NH3 adsorbed on the (10-15) surface of Ru precovered with 2.4 Me-amd per nm², 1.69 nm² cell, Me-amd: N,N'-dimethylacetamidinate by optB88-vdW//rev-vdW-DF2 (remark: the same calculation in rev-vdW-DF2 missed its lab check on clean surfaces; the clean surface's cell may differ in width) => change in adsorption energy from the clean surface (positive if weaker) 0.38 eV